KGeVTe3 in P21/m
functional: r²SCAN+rVV10
magnetisation μ_0M: 0.13 T

La4CoRu in P21/c
functional: r2SCAN
imaginary part of the interband dielectric function at 0.5 eV: 31
imaginary part of the interband dielectric function at 0.75 eV: 32
imaginary part of the interband dielectric function at 1 eV: 35
imaginary part of the interband dielectric function at 1.25 eV: 42
imaginary part of the interband dielectric function at 1.5 eV: 33
imaginary part of the interband dielectric function at 2 eV: 22

MnNp2Cl8 in C2/m
functional: r²SCAN+U+rVV10
electron effective mass m_e* along the b direction: 13 m₀

Tl3PaTe4 in Cmmm
functional: r²SCAN+rVV10
splitting of the top two valence bands: 0.72 eV